[r2SCAN+rVV10] NaCdBi (F-43m), (110) surface: surface energy γ = 0.53 J/m2
[r2SCAN meta-GGA] Tc2Al (I4/mmm), (001) surface: surface energy γ = 2.80 J/m2
[r2SCAN+rVV10] (110) GaCu3Te4 surface (I-42m): surface energy γ = 0.56 J/m2
[r2SCAN meta-GGA] (11-21) AlMn3NbHf surface (P63mc): surface energy γ = 2.27 J/m2
[r2SCAN meta-GGA] (111) AgTlS2 surface (I-4m2): surface energy γ = 0.23 J/m2
[DFT (PBEsol)] (113) Cr8Th3LaSi8 surface (P4/mmm): surface energy γ = 1.78 J/m2
[r2SCAN meta-GGA] (11-20) AlCuLa2O6 surface (R32): surface energy γ = 1.37 J/m2
[r2SCAN+rVV10] (213) MgGeBi2 surface (I-42d): surface energy γ = 0.51 J/m2